At the Boltzmann equation in PET-MAD, on a structure that the potential relaxed and DFT didn't level, GaBeBSe4 (space group I-4) (temperature: 300) shows a relative coherence contribution to the lattice thermal conductivity at room temperature (BTE, machine-learned potential) of 0.32 %, a four-phonon scattering rate normalized to the total rate for heat-carrying phonons at room temperature (BTE with MLP force constants) of 3.3 %, a Λ50 at room temperature (phonon BTE, MLIP) of 125.4 nm, a lattice thermal conductivity along the a axis at room temperature from the Boltzmann transport equation with a machine learning interatomic potential of 13.53 W/m·K, a phononic thermal conductivity κph parallel to the crystallographic b axis at room temperature from the BTE with a machine learning potential (MLP) of 13.53 W/m·K and a c-axis lattice thermal conductivity at room temperature from the Boltzmann transport equation with a machine-learned potential of 18.06 W/m·K.
At the Boltzmann equation in PET-MAD, on a structure that the potential relaxed and DFT didn't level, CsYCdTe3 (space group Cmcm) (temperature: 300) shows a relative coherence contribution to the lattice thermal conductivity at room temperature (BTE, machine-learned potential) of 9.00 %, a four-phonon scattering rate normalized to the total rate for heat-carrying phonons at room temperature (BTE with MLP force constants) of 15.0 %, a Λ50 at room temperature (phonon BTE, MLIP) of 9.4 nm, a lattice thermal conductivity along the a axis at room temperature from the Boltzmann transport equation with a machine learning interatomic potential of 1.15 W/m·K, a phononic thermal conductivity κph parallel to the crystallographic b axis at room temperature from the BTE with a machine learning potential (MLP) of 0.32 W/m·K and a c-axis lattice thermal conductivity at room temperature from the Boltzmann transport equation with a machine-learned potential of 0.92 W/m·K.